DFT-LDA run on Sr2MgS3 [P-3m1] finished: cell volume per atom = 22.6 Å³/atom
HSE06 hybrid DFT run on SiSn [P-6m2], at 1 GPa finished: cell volume per atom = 26.6 Å³/atom